DFT results

Ba2CaSeO6 [Fm-3m]; an independent-particle absorption spectrum (r²SCAN, shifted to G0W0's gap); birefringence (λ = 285 nm): 0.000; refractive index at 285 nm: 2.00; computed absorption onset offset E_onset − Eg: 0.68 eV